Calculations on MnFe3Nb8O24 (P1) with r²SCAN+U yield a magnetization M of 0.2 μB per atom.

Calculations on La3Ga4AmO12 (Pm) with r²SCAN yield a magnetization M of 0.3 μB per atom.

With r²SCAN+U, we obtain for VP4O12 (C2/m) a magnetization M of 0.1 μB per atom.

With r²SCAN, we obtain for MnFe15 (Pm-3m) a magnetization M of 2.2 μB per atom.